Simulation summary

Compound  Symmetry  Case  Method  Result
ZnZr2Ti2N3  P6_3/mmc  nonmagnetic calculation  DFT-r2SCAN  ΔEf -1.44 eV atom⁻¹
CuCdZnTe3  P-3m1  (0001) surface  DFT-PBEsol  surface formation energy 0.12 J/m^2